Computed values

Task: estimate the rev-vdW-DF2 result for the band of the scissor of OH2 bonded to Ga (the lower in wavenumber of 2 such; 2 modes per cell) on (3 OH + H2O)/GaN(0001) with one adsorbate atop every surface Ga (1.0 nm² supercell) (remark: not checked against measurements; the slab has an unscreened polarization field).
Answer: IIR per cell (E ⊥ surface) 15 km/mol

Task: estimate the PBEsol result for the band of the bend of OH bonded to Si (mixed with the Si-O stretch of OH bonded to Si; motion of the slab's own bonds; one mode per cell) at the reacting site before the step O-H* + SiMe3(OEt) → O-SiMe3* + EtOH on a-SiO2 surface at a coverage of 4.1 OH/nm² (1.5 nm² supercell) (remark: not checked against measurements; one small patch, and a learned potential made the glass; less sure, as it couples to atoms that were held).
Answer: IIR per cell (E ⊥ surface) 67 km/mol

Q: What does rev-vdW-DF2 give for the band of the symmetric C-H stretch of CH3 bonded to O (3 modes per cell) at the reacting site after the step O-H* + Hf(OMe)4 → O-Hf(OMe)3* + MeOH on hydroxylated monoclinic HfO2(-111) slab carrying 2.3 bridging and 2.3 terminal OH groups per square nanometer (1.3 nm² supercell) (remark: not checked against measurements; the product may have lower forms)?
A: The IIR per cell (E ⊥ surface) is 120 km/mol.

Task: estimate the rev-vdW-DF2 result for the band of the Si-H stretch of SiH bonded to three Si (3 modes per cell) at the reacting site before the step N-H* + HfCl4 → N-HfCl3* + HCl on silicon (100)-(2×1) surface with one NH2 group and one hydrogen atom per dimer and the groups lined up on one side of the row (1.2 nm² supercell) (remark: not checked against measurements).
Answer: IIR per cell (E ⊥ surface) 64 km/mol

Q: What does PBEsol give for the band of the O-H stretch of hydrogen-bonded OH bonded to two Al (one mode per cell) at the reacting site after the step O-H* + SiCl4 → O-SiCl3* + HCl on hydroxyl-covered (0001) face of alpha-Al2O3 with 15.3 bridged OH groups/nm² (1.4 nm² supercell) (remark: not checked against measurements; the product may have lower forms; rough, from few k-points)?
A: The IIR per cell (in-plane, x + y) is 190 km/mol.

Q: What does PBEsol give for the band of the symmetric N-H stretch of hydrogen-bonded NH2 bonded to Al (one mode per cell) at the reacting site after the step N-H* + Hf(NMe2)4 → N-Hf(NMe2)3* + HNMe2 on AlN(10-10), with one NH2 on each top Al and one H on each top N (0.9 nm² cell) (remark: not checked against measurements; the product may have lower forms; rough, from few k-points)?
A: The IIR per cell (in-plane, x + y) is 300 km/mol.

Task: estimate the PBEsol result for the band of the bend of SiH bonded to three C (2 modes per cell) at the reacting site before the step H* + H* → H2(g) (at an atom of a step's edge and the lower terrace's nearest (C-H and Si-H); with very narrow terraces) on bilayer-stepped, H-terminated 4H-SiC(0001) (2.6 nm² supercell) (remark: not checked against measurements; less sure, as it couples to atoms that were held; rough, from few k-points).
Answer: IIR per cell (in-plane, x + y) 750 km/mol

Q: What does r2SCAN+rVV10 give for the band of the symmetric C-H stretch of CH3 bonded to C (3 modes per cell) at the reacting site after the step Ge-H* + Hf(NEtMe)4 → Ge-Hf(NEtMe)3* + HNEtMe on H/Ge(100)-(2×1) at 1 ML coverage (one H on each dimerized Ge) (1.3 nm² supercell) (remark: not checked against measurements; this method's intensities are noisy on Si and Ge, and weak ones by twofold or more; the product may have lower forms)?
A: The IIR per cell (E ⊥ surface) is 59 km/mol.

Q: What does rev-vdW-DF2 give for the band of the Hf-N stretch of N bonded to two C and Hf (mixed with the torsion of CH3 bonded to N; one mode per cell) at the reacting site after the step N-H* + HfCp(NMe2)3 → N-Hf(C5H5)(NMe2)2* + HNMe2 on β-Si3N4(0001) (NH2: 6.0 nm⁻², NH: 6.0 nm⁻²) (1.5 nm² supercell) (remark: not checked against measurements; the product may have lower forms; less sure, as it couples to atoms that were held)?
A: The IIR per cell (E ⊥ surface) is 0.2 km/mol.